When TiSi3C4 [#156] is calculated with PBEsol, the lattice constant a is 3.122 Å, the lattice constant c is 10.38 Å, the density is 3.413 g/cm³ and the mean distance to the nearest neighbour is 1.905 Å.